Zn6SeS2Te3 in P31m; PBEsol (remark: without LO-TO splitting); top zone-centre optical mode 301 cm⁻¹
tetragonal lead hafnium ruthenium oxide Pb2HfRuO6 in #87, +2.4% biaxial strain in the (110) plane; CHGNet 0.3.0 (machine-learned potential); strain energy 11.21 meV per atom; average of the two in-plane principal stresses (tension taken as positive) 5.520 GPa
RePC in Pmm2; revTPSS (remark: doubtful: it includes the strain energy of another functional's geometry); E_form 0.8 eV/atom
perovskite BaZrS3 in Pnma, +3% biaxial strain in the (100) plane, other dimensions held; PBEsol; lowest q = 0 optical phonon frequency ν_opt (minus sign if imaginary) 39.82 cm⁻¹
orthorhombic Al2Zn3Ge3N8 in #35, at 5 GPa; SevenNet-0 (machine-learned potential); atomic volume 11 Å³ per atom
Ba2Ag2CTe in P-6m2; PBEsol; E_form 0.0 eV/atom
monoclinic titanium vanadium cobalt silicide TiV3Co4Si4 in #6, +0.8% uniaxial strain along [100]; revTPSS; DOS near E_F (about ±0.4 eV) 0.705 states/eV per atom
orthorhombic gold oxide AuO2 in #69; r2SCAN+rVV10; atomic volume 16 Å³ per atom
orthorhombic sodium lanthanum manganese oxide NaLa4MnO8 in #65; PBE+U; E_form -3.2 eV/atom
rhombohedral lithium hafnium tungsten oxide Li2HfWO6 in #146; SevenNet-0 (machine-learned potential) (remark: without LO-TO splitting); top zone-centre optical mode 838 cm⁻¹
orthorhombic NbSi2CGe2 in #44; PET-OMat-S (machine-learned potential); incompressibility 100 GPa
orthorhombic potassium zinc phosphide K4ZnP2 in #20, +4.5% biaxial strain in the (001) plane, other dimensions held; PBEsol; average electron effective mass 0.24 m_0
monoclinic niobium molybdenum arsenide NbMo3As4 in #6, -1% biaxial strain in the (001) plane; PBEsol; lattice parameter along the a axis 5.927 Å; length of lattice vector b 3.344 Å; cell length c 6.495 Å; density ρ 8.778 g/cm³; mean nearest-neighbour distance 2.524 Å; shortest As nearest-neighbour distance 2.494 Å
rhombohedral cobalt nickel silicide Co3NiSi4 in #146, at 4 GPa; PBE; atomic volume 11 Å³ per atom
Co4GeSi3 in P21; AM05; DOS near E_F (about ±0.4 eV) 0.396 states/eV per atom
tetragonal magnesium copper oxide MgCuO2 in #99, at 16 GPa; MS2; DOS near E_F (about ±0.4 eV) 0.244 states/eV per atom